Computed values

TiWC₂ (Pmm2, orthorhombic), Ti_W[0] defect, 32-atom supercell, elemental reference states
functional: PET-MAD-S 1.6 (machine-learned potential)
E_form: -0.16 eV

AsP (P3m1, trigonal), Vac_As[0] defect, supercell of 36 atoms, under arsenic-rich conditions
functional: SevenNet-l3i5 (machine-learned potential)
remark: doubtful: it includes the strain energy of another functional's geometry
E_form: 1.22 eV

Pt₄SSe₇ (P3m1, trigonal), Liᵢ[0] defect, 36-atom supercell, elemental reference states
functional: r2SCAN+D3(BJ)-ATM
E_form: -1.12 eV

Sn₂Si₅C₆Ge (P1, triclinic), Si_Sn[0] defect (next to 2 C), 28-atom supercell, elemental reference states
functional: PET-MAD-S 1.6 (machine-learned potential)
E_form: -1.81 eV

barium boride (BaB₆) (Pm-3m, cubic), Vac_B[0] defect, supercell of 28 atoms, under boron-rich conditions
functional: PBEsol
E_form: 4.60 eV

PdCo₄Zr (F-43m, cubic), Cᵢ[0] defect, 24-atom supercell, elemental reference states
functional: r2SCAN
E_form: 1.68 eV

Ga₄In₄Mg (I4/mmm, tetragonal), Heᵢ[0] defect, 27-atom supercell, elemental reference states
functional: PET-OMat-S (machine-learned potential)
remark: doubtful: it relaxed to a cell whose proportions differ from the given one's by over 8%
E_form: 1.76 eV

Ga2AlB5N8 (Pm), neutral N vacancy (site 5 of 8), 32-atom cell, from the pure elements
functional: r2SCAN+D3(BJ)-ATM
remark: doubtful: it includes the strain energy of another functional's geometry
E_form: 6.61 eV

MnCoB2 (Pmc21), neutral B vacancy (site 1 of 2), 32-atom cell, from the pure elements
functional: BEEF-vdW
remark: doubtful: it includes the strain energy of another functional's geometry
E_form: 1.38 eV

AuSbS₂ (P-1, triclinic), Sb_S[0] defect (2-fold site), 32-atom supercell, elemental reference states
functional: PET-OMAD-S (machine-learned potential)
E_form: 1.34 eV

In₃AsSb₂ (Cm, monoclinic), In_As[0] defect (5-fold site), 24-atom supercell, elemental reference states
functional: PBEsol
E_form: 0.21 eV

Zn₂Cd₆SSe₇ (P3m1, trigonal), Zn_Cd[0] defect (site 3 of 6), 48-atom supercell, elemental reference states
functional: PBEsol
E_form: -0.21 eV